{"formula": "4H-SiC", "sg": "P63mc", "case": "Y on Si's site, on the quasi-cubic site of Si, net spin 0 μB at charge +1 and 1 μB at charge 0", "xc": "HSE06", "remark": "the spin is unsure; may be a broken-symmetry spin state", "ΔQ (+1/0) [amu^½ Å]": 1.59, "largest single-atom relaxation between charge states +1 and 0 [angstrom]": 0.16}
{"formula": "monoclinic indium gallium zinc oxide (InGaZnO4)", "sg": "P2/m, no. 10", "case": "W-F pair (W_{In}–F_{O}), with its cations ordered, on the In site with 6 O neighbours at a mean 2.19 Å and the O site with 1 Ga + 3 In neighbours at a mean 2.15 Å, net spin 1 μB at charge +3 and 2 μB at charge +2", "xc": "r2SCAN", "remark": "the pair isn't bound at some charges", "ΔQ (+3/+2) [amu^½ Å]": 3.74, "largest single-atom relaxation between charge states +3 and +2 [angstrom]": 0.31}
{"formula": "theta-aluminum(III) oxide", "case": "Al vacancy defect (Vac_{Al}), on the Al site with 4 O neighbours at a mean 1.77 Å, net spin 3 μB at charge +2 and 2 μB at charge +1", "xc": "HSE06", "remark": "the same atoms are lower as another defect; the spin is unsure", "ΔQ (+2/+1) [amu^½ Å]": 1.90, "largest single-atom relaxation between charge states +2 and +1 [angstrom]": 0.20}
{"formula": "h-BN", "sg": "P63/mmc", "case": "vacancy of B, net spin 1 μB at charge -2 and 0 μB at charge -3, in a metastable form at charge -2", "xc": "DD-r²SCAN", "remark": "an unsure charge correction", "ΔQ (-2/-3) [amu^½ Å]": 4.73, "largest single-atom relaxation between charge states -2 and -3 [angstrom]": 0.84}